Simulation summary

Crystal, Case, Theory, Remark, "E(+4/+3) − E_V, with E_V of amorphous In3GaZn2O8 [eV]"
"substitutional nitrogen (N_O) near the interface in an amorphous HfO2-on-In3GaZn2O8 stack, both layers amorphous", 6.4 Å into the amorphous In3GaZn2O8 from interface 1, HSE, one site in one model; a metastable level; the glass itself may hold the carrier; includes a wider rearrangement of the stack; its depth differs with its charge; this method missed its lab check, 1.54